Crystal  System  Theory  Remark  Result
the aqueous cleavage of the Ti-N bond of Ti(OH)3-NH2 (a cluster model of the oxidised surface of a nitride of Ti) by F⁻  3 further explicit waters, etchant at 1 mol/L, a path on which the metal first binds the new group  PBE0-D3(BJ)/SMD//B3LYP-D4  this method missed its lab check; the change with temperature is unreliable; the metal has fewer neighbors than in many solids, so may react far more easily than its film; the metal may hold too few waters; ωB97M-V's barriers on metals are below measured ones  log10 of the pseudo-first-order Eyring rate constant per bond in s⁻¹ at 80 °C and 1 mol/L etchant 7.4
the aqueous cleavage of the Si-O bond of Si(OH)3-OAl(OH)2(H2O) (a cluster model of a silicate of Al) by water  3 further explicit waters, in pure water, associative path  LC-ωPBE-D3(BJ)/SMD//B3LYP-D4  this method missed its lab check; the change with temperature is unreliable; the metal has fewer neighbors than in many solids, so may react far more easily than its film; the metal may hold too few waters; forms with a further bridge, which can be much lower, were left out  log10 of the per-bond transition state theory rate in s⁻¹ at 80 °C in pure H2O 0.9; log10 of the per-bond transition state theory rate in s⁻¹ at 160 °C in pure H2O 2.0
the aqueous cleavage of the Si-H bond of Si(OSiH3)(SiH3)2-H (a cluster model of silicon's native oxide) by F⁻  3 further explicit waters, etchant at 1 mol/L, associative path  LC-ωPBE-D3(BJ)/SMD//B3LYP-D4  this method missed its lab check; the change with temperature is unreliable  log10 of the pseudo-first-order Eyring rate constant per bond in s⁻¹ at 80 °C and 1 mol/L etchant -2.6
the aqueous cleavage of the Si-Si bond of SiH-Si under the dimer of a nine-atom cage cut from Si(100) and capped with H (a cluster model of silicon) by HF2⁻  3 further explicit waters, etchant at 1 mol/L, direct path with no adduct  ωB97M-V/C-PCM//B3LYP-D4  this method missed its lab check; the change with temperature is unreliable; a lower path may exist  log10 of the pseudo-first-order Eyring rate constant per bond in s⁻¹ at 80 °C and 1 mol/L etchant -5.6
water-induced Si–N bond scission in aqueous Si(OH)3-NHSi(CH3)3 (a molecular model of SiCN)  associative pathway in pure water, 3 extra explicit H2O  PBE0-D3(BJ)/SMD//B3LYP-D4  this method missed its lab check; the change with temperature is unreliable; ωB97M-V's Si-N barriers are far below those from measured etch rates  log10 of the per-bond transition state theory rate in s⁻¹ at 80 °C in pure H2O -0.2; log10 of the per-bond transition state theory rate in s⁻¹ at 160 °C in pure H2O 0.4
the aqueous cleavage of the Si-O bond of Si(OSiH3)2F-OSiH3 (a cluster model of SiO2) by water  3 further explicit waters, in pure water, associative path  r²SCAN-D4/SMD//B3LYP-D4  this method missed its lab check; the change with temperature is unreliable  log10 of the per-bond transition state theory rate in s⁻¹ at 80 °C in pure H2O 3.7; log10 of the per-bond transition state theory rate in s⁻¹ at 160 °C in pure H2O 3.7
aqueous oxidation of the Si-Si bond of Si(SiH3)2(OH)-SiH3 (a cluster model of silicon) by H2O2 with H3O⁺  3 extra explicit H2O, preassociated etchant at 1 mol/L, concerted oxidation  LC-ωPBE-D3(BJ)/SMD//B3LYP-D4  this method missed its lab check; the change with temperature is unreliable  log₁₀(k_TST/s⁻¹) per bond (80 °C, [preassociated etchant] = 1 M) -9.2
cleavage of the Hf–O bond by aqueous HF2⁻ in the Hf(OH)3-OHf(OH)3 cluster model of HfO2  explicit solvation by 2 further H2O, 1 mol dm⁻³ etchant, mechanism in which the metal first coordinates the new ligand  r²SCAN-D4/SMD//B3LYP-D4  this method missed its lab check; the change with temperature is unreliable; the metal has fewer neighbors than in many solids, so may react far more easily than its film; the metal may hold too few waters; ωB97M-V's barriers on metals are below measured ones; forms with a further bridge, which can be much lower, were left out  log10 of the pseudo-first-order Eyring rate constant per bond in s⁻¹ at 80 °C and 1 mol/L etchant 4.2
the aqueous cleavage of the Zn-O bond of Zn(OH)(H2O)2-OZn(OH)(H2O)2 (a cluster model of an oxide of In, Ga, Zn or Sn, such as IGZO or ITO) by HF2⁻  3 further explicit waters, etchant at 1 mol/L, a path on which the metal first binds the new group  r²SCAN-D4/SMD//B3LYP-D4  this method missed its lab check; the change with temperature is unreliable; the metal has fewer neighbors than in many solids, so may react far more easily than its film; the metal may hold too few waters; ωB97M-V's barriers on metals are below measured ones; forms with a further bridge, which can be much lower, were left out  log10 of the pseudo-first-order Eyring rate constant per bond in s⁻¹ at 80 °C and 1 mol/L etchant 6.2
the aqueous cleavage of the Si-H bond of SiH(GeH3)F-H (a cluster model of SiGe) by HF2⁻  3 further explicit waters, etchant at 1 mol/L, associative path  DLPNO-CCSD(T)/CBS//B3LYP-D4 plus ωB97M-V/SMD solvation  this method missed its lab check; the change with temperature is unreliable  log10 of the pseudo-first-order Eyring rate constant per bond in s⁻¹ at 80 °C and 1 mol/L etchant 1.8
aqueous cleavage of the Si-N bond of SiH3-NHSiH3 (a cluster model of hydrogen-rich nitride or polysilazane) by F⁻  plus 3 explicit H2O, etchant conc. 1 M, proceeding associatively  PBE0-D3(BJ)/SMD//B3LYP-D4  this method missed its lab check; the change with temperature is unreliable; rough, as its top isn't a saddle; ωB97M-V's Si-N barriers are far below those from measured etch rates  log10 of the pseudo-first-order Eyring rate constant per bond in s⁻¹ at 80 °C and 1 mol/L etchant 0.3
aqueous cleavage of the Si-O bond of Si(OH)2-O in the ring Si(OH)2O(SiH2O)3 (a cluster model of SiO2) by HF2⁻  plus 3 explicit H2O, etchant conc. 1 M, proceeding associatively  LC-ωPBE-D3(BJ)/SMD//B3LYP-D4  this method missed its lab check; the change with temperature is unreliable  log10 of the pseudo-first-order Eyring rate constant per bond in s⁻¹ at 80 °C and 1 mol/L etchant 3.8